First-principles data

We ran r2SCAN on the (210) surface of VMnGa5 in Cmmm (remark: perhaps lowered by a distortion) and found that its E_surf is 1.21 J/m^2.
We ran r²SCAN+rVV10 on the (20-21) surface of In₃Au₃Pd₂ in P-62m and found that its E_surf is 1.17 J/m^2.
We ran r²SCAN+rVV10 on the (100) surface of Zn₂CdMg₂S₅ in I-4m2 and found that its E_surf is 0.68 J/m^2.
When the (0001) surface of Zr₂HfC in R-3m is calculated with r2SCAN, the E_surf is 1.78 J/m^2.
When the (211) surface of NiBiSe in P2₁3 (spin polarisation off) is calculated with r²SCAN+rVV10, the E_surf is 0.80 J/m^2.
When the (111) surface of Zr5Al3 in I4/mcm is calculated with r2SCAN, the E_surf is 1.82 J/m^2.
We ran r2SCAN on the (01-18) surface of Ti₂ScN₂ in R-3m and found that its E_surf is 1.91 J/m^2.
When the (331) surface of Pd₂Zr₄O in Fd-3m is calculated with PBEsol, the E_surf is 1.94 J/m^2.
When the (001) surface of ZrGeO4 in I41/a is calculated with r2SCAN, the E_surf is 1.14 J/m^2.
We ran r2SCAN on the (311) surface of spinel MnCr2S4 in Fd-3m and found that its E_surf is 1.01 J/m^2.
When the (21-30) surface of AlY₄N₃ in P6₃/mmc is calculated with r2SCAN, the E_surf is 1.43 J/m^2.
We ran r2SCAN on the (110) surface of L21 InZrPd₂ and found that its E_surf is 1.43 J/m^2.
We ran r2SCAN on the (112) surface of Ir₃NiSi₂ in P-4m2 (spin polarisation off) and found that its E_surf is 2.19 J/m^2.
We ran r2SCAN on the (114) surface of InPt₂ in I4₁/amd and found that its E_surf is 1.31 J/m^2.
When the (001) surface of InCd₂Sr in Amm2 is calculated with r2SCAN, the E_surf is 0.63 J/m^2.
When the (101) surface of Al₂HgS₄ in I-4 is calculated with r2SCAN, the E_surf is 0.56 J/m^2.